When an O atom (neighbours Ga at 1.80 Å (which has 4 O), Zn at 1.93 Å (5 O), In at 2.10 Å (6 O)) in a-InGaZnO4 (cooling rate 270 K/ps) (defect-free, quenched sample 2) is calculated with r2SCAN (remark: not checked against measurements; a learned potential made the glass), the initial-state O 1s binding-energy shift (relative to its element's mean in the defect-free film) is -0.57 eV.